crystal	symmetry	method	remark	net spin moment [μB/atom]
BaPtTe$_2$	Cmcm	hybrid DFT (HSE06)	-	0.00
Na$_2$ZnSi$_2$O$_6$	Fdd2	DFT (r2SCAN)	-	0.00
Cd2VO3(PO4)	P21	r²SCAN+U	-	0.00
Cu$_2$MnF$_6$	P2$_1$/c	r²SCAN+U	the magnetic order is undecided	0.33
Ba2NbO3(BO3)	R3m	DFT (r2SCAN)	-	0.00
orthorhombic AgTaO$_3$	-	DFT (r2SCAN)	-	0.00
Ti4Nb2HgSb	Pmmm	DFT (r2SCAN)	-	0.00
K2NiF4-type K$_2$MgF$_4$	-	r²SCAN0	-	0.00
CaLa3Co4O12	Im-3	PBE+U	-	0.35
CaZnIn	P-62m	DFT (r2SCAN)	-	0.00
MnRhO$_4$	P-42$_1$m	r²SCAN+U	-	0.00
YMgTl	F-43m	DFT (r2SCAN)	-	0.00